MnS (R-3m), substitutional Ga on the Mn site (Ga_Mn), 1 in 14 by DFT-r2SCAN -> net spin magnetic moment per cell 4.001 μ_B, highest spin moment of any atom 4.344 μ_B
GaAlSbAs (R3m), substitutional Se on the Sb site (Se_Sb), 1 in 7 by DFT-r2SCAN -> computed max. energy gap near E_F 0.932 eV, computed ε(lowest unoccupied) − ε(highest occupied) 0.000 eV
HfTe2, neutral Te-on-Hf antisite (Te_Hf) in a sheet, 36-atom cell by DFT-PBEsol -> separation of the outermost nuclei along the surface normal 3.598 Å, mean outward displacement of first-shell atoms from the defect site 0.087 Å, maximum host-atom displacement Δr_max 0.112 Å
CsBi2 (Fd-3m), Ge substituting for Bi, 1 in 16 by DFT-PBEsol -> substitution energy E_sub 0.71 eV
BAlAsSb(11-20) slab (R3m), 3.8 Å film by DFT-PBEsol -> mean distance to the closest neighbouring atom 2.156 Å, film thickness (nucleus to nucleus) 2.597 Å, shortest interatomic distance 2.021 Å
NaYZnN2 (I4mm) by PET-OMAD-S (machine-learned potential) (remark: without LO-TO splitting) -> maximum zone-center phonon frequency (no LO-TO splitting) 792 cm⁻¹
GaAl2P3(010) slab (Imm2), 11.6 Å film by HSE06@PBE -> ionization energy 6.02 eV
SnPb3C2Ge2(11-20) slab (P3m1), 4.1 Å film by DFT-PBE -> ionization energy 4.52 eV